Calculated properties

We ran MACE-MPA-0 (machine-learned potential) on Hf2N5Zr3 [C2/m, #12] and found that its shear modulus (Hill average) is 130.4 GPa, its Young's modulus (Hill average) is 335.2 GPa, its Poisson's ratio (Hill average) is 0.285, its longitudinal speed of sound in a polycrystal is 6.694 km/s, its transverse speed of sound in a polycrystal is 3.668 km/s and its elastic Debye temperature is 531.7 K.
We ran PBE+D3 on Cd2HgSeTe2 [P3m1, #156] and found that its shear modulus (Hill average) is 12.03 GPa, its Young's modulus (Hill average) is 32.92 GPa, its elastic constant C11 is 61.55 GPa, its elastic constant C12 is 33.84 GPa and its elastic constant C13 is 29.43 GPa.